Calculated properties

| crystal | case | functional | minimum Al–O distance between central atom and ligand [angstrom] | max. central atom-ligand distance d(Al-O) [angstrom] | O-Al-O bond angle [degrees] |
|---|---|---|---|---|---|
| gaseous Al(OiPr)2⁻ | singlet, anion of: diisopropoxoaluminium | ωB97X-D3(BJ) | 1.786 | 1.808 | 98 |